Computed values

formula	space group	system	method	remark	result
GeBiSbS₄	I4̄m2	-	GGA-PBEsol	-	density 5.468 g/cm³; mean distance to the nearest neighbour 2.703 Å; lattice constant a 5.481 Å; lattice constant c 10.75 Å; mean distance from the S site to its first shell of neighbours 2.734 Å
germanium carbide (GeC)	P6₃/mmc	-	GFN1-xTB (tight binding)	doubtful: it relaxed to a cell whose proportions differ from the given one's by over 8%	hole mass (harmonic mean over directions) 0.748 m_e
CaCuSnO₄	I4mm	-	SevenNet-l3i5 (machine-learned potential)	-	lowest optical phonon at the zone centre (negative if imaginary) -111.9 cm⁻¹
CrNbS₄	-	free-standing 2D crystal, lattice parameters set to CrNbSe₄ values	HSE03	doubtful: this k-mesh is coarse for a metal	work function 6.29 eV
Pb2TiSnO6	P4mm	-	GGA-PBEsol	-	computed smallest direct gap 2.310 eV
MgCdSn2O6	R3	+3% biaxial strain in the (0001) plane	HSE06@PBE	-	computed band gap 2.70 eV
PbTi2SnO6	P4/mmm	at 9 GPa	GGA-PBE	-	volume 11.9 Å³/atom
TiSiC₂	P6₃mc	(112̄0) in-plane biaxial strain of -1.6%	GGA-PBE	doubtful: the k-points may have missed a band edge, or a crossing of bands	electron effective mass 0.67 m_e